Simulation summary

Formula & Symmetry & Case & Method & Result \\
\hline
Sn4S6TeSe & Cm & - & r2SCAN+D3(BJ) & DOS near EF (about ±0.4 eV) 0.071 states/eV per atom; highest Γ-point phonon frequency of the simulation cell 324.3 cm-1; E_mix (ref. Sn2S3Se and Sn2S3Te, both C2/m) 3.022 meV atom⁻¹ \\
YAlSe3 & R3m & - & HSE06+D3 & density 4.732 g cm⁻³; mean NN distance 2.639 Å; a-axis length 3.868 Å; unit cell dimension c 28.66 Å; ⟨d⟩ from the Y site to its 6 NNs 2.832 Å \\
La4Au3Ge & Pmm2 & - & MACE-MPA-0 (machine-learned potential) & enthalpy of formation -0.8 eV/atom \\
LaOsSi3 & I4mm & constrained to the LaFeSi3 lattice & WC & DOS near EF (about ±0.2 eV) 0.355 states/eV per atom \\